HSE06 hybrid DFT predicts that Ba3Lu2OsO9 (space group P-3m1) has a calculated least direct gap of 1.14 eV. r2SCAN meta-GGA predicts that half-Heusler ErPdSb has a formation energy of -1.25 eV/atom.